DFT results

When Hg4SSeTe2 (#156) (constrained to the Cd4SSeTe2 lattice) is calculated with PET-OMAD-S (machine-learned potential), the lowest zone-center optical phonon frequency (negative if imaginary) is 10.45 cm⁻¹.
We ran GGA-PBEsol on Sr2TiZrO6 (#12) and found that its lowest zone-center optical phonon frequency (negative if imaginary) is 60.92 cm⁻¹, its mean high-frequency relative permittivity is 5.363 and its n∞ (orientational average) is 2.316.
When wolframite-type InNbO4 ([100], [010] shear strain component = +3%) is calculated with GGA-PBEsol, the lowest zone-center optical phonon frequency (negative if imaginary) is 113.3 cm⁻¹.
When Sn2GeSi9 (#156) is calculated with GGA-PBEsol, the lowest zone-center optical phonon frequency (negative if imaginary) is 38.08 cm⁻¹.
We ran HSE on TiMo3 (#71) and found that its lowest zone-center optical phonon frequency (negative if imaginary) is 187.0 cm⁻¹.
We ran GGA-PBEsol on CuPdAs (#216) and found that its lowest zone-center optical phonon frequency (negative if imaginary) is 134.4 cm⁻¹.
We ran r²SCAN on GaAl6P3As4 (C2/m) and found that its lowest zone-center optical phonon frequency (negative if imaginary) is 71.24 cm⁻¹.
We ran r²SCAN on Al6PAs5 (C222) (+0.75% biaxial strain in the (001) plane) and found that its lowest zone-center optical phonon frequency (negative if imaginary) is 100.8 cm⁻¹, its average κL at 300 K is 54.26 W m⁻¹ K⁻¹ and its direction-averaged lattice contribution to the thermal conductivity at 300 K with every element isotopically pure is 54.26 W m⁻¹ K⁻¹.
We ran rVV10 on Bi2STeF2 (#156) and found that its lowest zone-center optical phonon frequency (negative if imaginary) is 19.06 cm⁻¹.
When wurtzite InAs (-0.8% [0001] uniaxial strain) is calculated with GFN1-xTB (tight binding), the lowest zone-center optical phonon frequency (negative if imaginary) is 10.87 cm⁻¹.
When Al3As2P (#44) is calculated with r²SCAN, the lowest zone-center optical phonon frequency (negative if imaginary) is 104.0 cm⁻¹.
When ilmenite-type MgGeO3 (-2% [0001] uniaxial strain) is calculated with GGA-PBEsol, the lowest zone-center optical phonon frequency (negative if imaginary) is 201.1 cm⁻¹, the mean high-frequency relative permittivity is 3.682, the n∞ (orientational average) is 1.919 and the ne − no is -0.102. In the lab, unstrained MgGeO3 (phase not stated) shows a refractive index of 1.759 (at 589 nm, greatest principal value).
When AuAl (#187) is calculated with EAM (force field), the lowest zone-center optical phonon frequency (negative if imaginary) is 198.2 cm⁻¹.
We ran HSE on TaW3 (#71) (-1% biaxial strain parallel to (001)) and found that its lowest zone-center optical phonon frequency (negative if imaginary) is 149.3 cm⁻¹.
We ran r²SCAN on CsRb3AuICl2 (#6) and found that its lowest zone-center optical phonon frequency (negative if imaginary) is 24.69 cm⁻¹, its mean high-frequency relative permittivity is 2.689 and its n∞ (orientational average) is 1.640.
We ran PET-OMAD-S (machine-learned potential) on ZrTiAg2Si4 (#99) and found that its lowest zone-center optical phonon frequency (negative if imaginary) is 70.78 cm⁻¹.